rock-salt HfN (Fm-3m) (-1% equibiaxial strain in (001)) was studied in PBEsol, where its lowest zone-center optical phonon frequency (negative if imaginary) equals 500.6 cm-1.
Within r2SCAN, Ca4SnAs (I4mm) is found to have a D(E) averaged from about 0.2 eV below to about 0.2 eV above E_F of 0.895 states/eV per atom.